First-principles data

1. second reaction intermediate (IM2) in the aqueous-phase Si–O scission of the SiO2 model cluster Si(OSiH3)(OH)2-OH by HF, 3 further explicit waters, etchant at 1 mol/L, associative path; at this point: adduct: B3LYP-D4/C-PCM Si–O_LG distance (LG: leaving group) 1.677 angstrom, new Si–F bond length 1.715 angstrom, angle between the newly formed bond and the leaving-group bond 92 deg